Formula  Symmetry  Method  Shear modulus [GPa]  Young's modulus [GPa]
yttrium nickel rhodium arsenide (YNi3Rh3As4)  P-6m2  DFT (r2SCAN)  64.8  173
Zr2Ru3In2 intermetallic  I4/mmm  DFT (r2SCAN)  71  184